r2SCAN+rVV10 run on Cd1 Cu1 Te3 Zn1 [No. 8], (211) face finished: surface energy = 0.50 J/m²
DFT-r2SCAN run on Hf4Si3As5 [Pm] finished: density = 9.05 g/cm³, energy above competing phases = 33 meV/atom, cohesive energy = 5.24 eV/atom, states at Fermi level = 0.28 per eV per atom
DFT-r2SCAN run on Ge2 La1 S8 Sc8 [No. 10] finished: volume = 20.6 Å³ per atom
r2SCAN+rVV10 run on Ba1 La2 Se5 Zn1 [No. 14] finished: formation energy = -1.97 eV per atom